Crystal; System; Theory; Remark; Stacking energy relative to AbA BcB [meV per unit cell]; van der Waals gap (distance between facing atomic planes) [angstrom]
a parallel bilayer of MoS2 midway between AbA BcB and AbA CaC stacking; at -4% biaxial strain, sites lettered from the bottom, anions in capitals; r2SCAN+rVV10; not checked against measurements; 12.14; 3.264